DFT results

MnFeCoNiB4 in Pmm2 by r²SCAN -> largest atomic moment 2.15 μB, magnetisation 0.17 T, size of the spin polarisation at Fermi level 44 %, lead of parallel spins over the best other order -27 meV per magnetic atom